DFT results

| Crystal | Symmetry | System | Theory | Result |
|---|---|---|---|---|
| cubic AlAuZr | F4̄3m, No. 216 | +2% (001) biaxial strain, out-of-plane dimension fixed | HSE12 | calculated smallest direct gap 0.920 eV |
| trigonal CdNa₂Te₂ | P3m1, No. 156 | - | BLYP | mean electron effective mass 0.10 m_e |